DFT results

r2SCAN gives GeSi12C in R3m (+0.5% biaxial strain in the (0001) plane) an εzz (z normal to the (0001) plane) of -0.198 %.
r2SCAN predicts that Hg2ZnSb2 in P3m1 (+1% biaxial strain in the (0001) plane) has an εzz (z normal to the (0001) plane) of -0.882 %.
r2SCAN predicts that Zn2Rh3Ba in No. 191 (under biaxial strain of -2.4% in the (0001) plane) has an εzz (z normal to the (0001) plane) of 1.857 %.
HSE06+D3 predicts that ZrP2O6H2 in P-3m1 (+0.8% biaxial strain in the (0001) plane) has an εzz (z normal to the (0001) plane) of -1.201 %.
r2SCAN predicts that AlIn2N2As in No. 156 (under biaxial strain of +2% in the (0001) plane) has an εzz (z normal to the (0001) plane) of -1.307 %.
r2SCAN predicts that AlGa3AsSb3 in P3m1 (-2% biaxial strain in the (0001) plane) has an εzz (z normal to the (0001) plane) of 0.787 %.
PBEsol gives AlCo5 in No. 189 (under biaxial strain of -2% in the (0001) plane) an εzz (z normal to the (0001) plane) of 1.223 %.
r2SCAN predicts that C14 YOs2 in P63/mmc (+1.2% biaxial strain in the (0001) plane) has an εzz (z normal to the (0001) plane) of -1.612 %.
r2SCAN+D3(BJ) gives Sn3Hf2S4Se6 in No. 156 (under biaxial strain of -0.75% in the (0001) plane) an εzz (z normal to the (0001) plane) of 0.472 %.
r2SCAN gives AgPd2RhMg4 in No. 166 (under biaxial strain of +3% in the (0001) plane) an εzz (z normal to the (0001) plane) of -1.566 %.
r2SCAN predicts that SrPb4Te5 in No. 166 (under biaxial strain of +1.6% in the (0001) plane) has an εzz (z normal to the (0001) plane) of -1.612 %.
r2SCAN predicts that Sn2CoLa6 in No. 189 (under biaxial strain of +1.5% in the (0001) plane) has an εzz (z normal to the (0001) plane) of -1.412 %.
HSE06 gives SnTlSbBr6 in No. 149 (under biaxial strain of -3.6% in the (0001) plane) an εzz (z normal to the (0001) plane) of 6.115 %.
r2SCAN+D3(BJ) gives W3S2Se2Te2 in P3m1 (-3% biaxial strain in the (0001) plane) an εzz (z normal to the (0001) plane) of 1.040 %.
r2SCAN gives CdZnFr2As2 in No. 187 (under biaxial strain of +1.5% in the (0001) plane) an εzz (z normal to the (0001) plane) of -0.554 %.
r2SCAN gives CoNi3Sn2 in P-3m1 (-1.2% biaxial strain in the (0001) plane) an εzz (z normal to the (0001) plane) of 0.650 %.
HSE06+D3 predicts that PtTi3S8 in No. 166 (under biaxial strain of +4.5% in the (0001) plane) has an εzz (z normal to the (0001) plane) of -2.499 %.
r2SCAN+D3(BJ) predicts that Hf2SnS4Se2 in P3m1 (-0.75% biaxial strain in the (0001) plane) has an εzz (z normal to the (0001) plane) of 0.369 %.
PBEsol predicts that Mn2CaSb2 in No. 164 (under biaxial strain of +2% in the (0001) plane) (remark: not the ground state) has an εzz (z normal to the (0001) plane) of -2.221 %.
r2SCAN predicts that Cd2AuZn3 in R-3m (+1% biaxial strain in the (0001) plane) has an εzz (z normal to the (0001) plane) of -0.690 %.
r2SCAN predicts that MoGe2 in No. 180 (under biaxial strain of -0.75% in the (0001) plane) has an εzz (z normal to the (0001) plane) of 0.480 %.
r2SCAN+D3(BJ) predicts that NbHf2S3Te3 in No. 156 (under biaxial strain of -3% in the (0001) plane) has an εzz (z normal to the (0001) plane) of 1.372 %.
r2SCAN predicts that SnGa6Pd8Ge in No. 146 (under biaxial strain of -0.5% in the (0001) plane) has an εzz (z normal to the (0001) plane) of 0.501 %.
r2SCAN predicts that Cu4AgRu2 in No. 160 (under biaxial strain of +1.5% in the (0001) plane) has an εzz (z normal to the (0001) plane) of -1.167 %.